formula; case; functional; remark; energy of the segregated solute minus that of the solute on a substitutional site in bulk CoSi2 [eV]
Al substituting for Si at the symmetric Σ3 [1-10] tilt grain boundary with (112) boundary plane in fluorite CoSi2; substitutional at the most compressed Si site, one solute per 1.04 nm²; DFT (r2SCAN); not checked against measurements; -0.26